DFT results

* surface reaction Al(N(CH₃)₂)3F(ads) → Al(N(CH₃)₂)3(ads) + F(ads) on Al₃Ta(110) with Al termination: harmonic transition-state theory on optB88-vdW//rev-vdW-DF2 (remark: the same calculation in rev-vdW-DF2 missed its lab check on barriers) lg(k_fwd/s⁻¹) at 200 °C 8.2, lg(k_fwd/s⁻¹) at 300 °C 9.2, lg(k_fwd/s⁻¹) at 400 °C 9.9, log10(k_rev/s⁻¹) at 300 °C, per site at unit coverages 7.5
* polar o-HfO₂ co-doped on the cation sublattice with Lu (12.5%) and Nb (12.5%), all stresses relaxed to zero, one SQS model Hf₂₄Lu₄Nb₄O₆₄, homogeneous (not domain-wall) switching with polar and spacer layers swapped: r2SCAN+rVV10 (remark: not checked against measurements; another path to the same state is lower) ferroelectric switching barrier 74.9 meV per formula unit
* bare Ru(0001), bis(ethylcyclopentadienyl)ruthenium adsorbed on a full inhibitor layer of methanethiol (bound by MeSH → CH3S* + ½ H2; 6.3 per nm²), less one molecule per cell,, 1.57 nm² cell: r2SCAN+rVV10 closest approach of the molecule's H to any inhibitor S atom 2.72 Å, height of the precursor's Ru relative to the undisturbed layer's topmost non-H atom 2.6 Å, adsorbate net charge from Bader analysis -0.01 e
* Al(C₂H₅)₃ adsorbate on the Al/Sc-terminated Al₃Sc(111) slab with a pre-existing Sc adlayer of 10.3 atoms nm⁻², slab cell with a surface area of 1.16 nm²: rev-vdW-DF2 (remark: this method missed its lab check on clean surfaces; the surface itself rearranges) binding energy to the surface (negative if bound) -2.92 eV, change in E_ads with respect to the pristine surface (positive = less strongly bound) -1.49 eV
* gas-phase dissociative ionization e⁻ + isoprene → CH2CHCCH2 + CH3⁺ + 2 e⁻, parent molecule: 2-methyl-1,3-butadiene: CCSD(T)//ωB97X-D3(BJ) reaction threshold energy from thermochemistry at 0 K 13.72 eV
* Si(111) capped by a monolayer of H, one on each topmost Si, etch step (*Si)3SiH + Cl2(g) → (*Si)2SiHCl + *SiCl (Cl2 breaking the Si-Si back bond), 1.15 nm² slab cell: rev-vdW-DF2//r2SCAN+rVV10 (remark: not checked against measurements) E_ads before reaction (negative = bound) -0.25 eV, energy of reaction at the most stable site found, referenced to the separated reactants -0.62 eV
* freestanding anatase-phase (I41/amd) TiO₂ nanosheet with (112) faces and 6 cation layers, lateral cell dimensions optimized, as-cut areas used, no adsorbates: one-shot HSE06 on r2SCAN+rVV10 orbitals and geometries (remark: not checked against measurements; one-shot gaps come out too wide in this compound; the k-mesh can miss a band edge) electron affinity from the bulk CBM, averaged over both surfaces 4.83 eV
* decomposition of adsorbed BH₂OCH(CH₂N(CH₃)₂)(CH₃) to adsorbed 1-dimethylamino-2-propoxide and adsorbed BH₂ on Ni(111), dmap: 1-dimethylamino-2-propoxide: optB88-vdW//rev-vdW-DF2 (remark: not checked against measurements) reaction energy for separately adsorbed reactants and products 0.37 eV
* heavily cerium-doped β-Ga₂O₃ (C2/m) with dopants occupying 8.33% of the gallium sites (3.2×10²¹ atoms/cm³), ordered neutral dopants, site CN = 6 (O neighbors), undoped-host lattice (r2SCAN), w/o SOC: DFT-r2SCAN (remark: not checked against measurements; dopant states pin the Fermi level, so the carrier count is an estimate) Fermi energy measured from the bottom of the conduction band 0.597 eV
* the gas-phase reaction Bi(OtBu)3 → Bi(OH)(OtBu)2 + Me2C=CH2: PBE0-D3(BJ) modulus of the imaginary harmonic frequency of the transition structure 1491 cm^-1, transition-state C-H bond length (bond being broken) 1.286 Å, transition-state O-C bond length (bond being broken) 2.133 Å, r‡(O···H), forming 1.348 Å
* near-interface oxygen vacancy in a-Al₂O₃/a-In₃GaZn₂O₈, 5.2 Å from interface 1 in a-Al₂O₃, coordinated by 4 Al: DFT-HSE06 (remark: one site in one model; one charge is only metastable; a nearby site is lower; a lower state of another sort isn't counted; a lower structure may be missing; this method missed its lab check; includes rebonding) unrelaxed trap level (+1 → +2, initial-state geometry) above the valence band top of amorphous In₃GaZn₂O₈ 1.06 eV, relaxation energy after the vertical transition from charge +1 to +2 2.83 eV, mass-weighted structural difference between the equilibrium geometries in charge states +2 and +1 13.0 amu^½ Å
* hydrogen solute at the Σ5 (210)[001] coincidence-site-lattice symmetric tilt boundary in bcc tungsten, areal solute density 1/0.90 nm⁻²: DFT-PBEsol (remark: only its sign in r2SCAN was checked against measurements) Rice-Wang change in work of separation per solute atom, solute at its most stable site on either fracture surface (negative if embrittling) -0.75 eV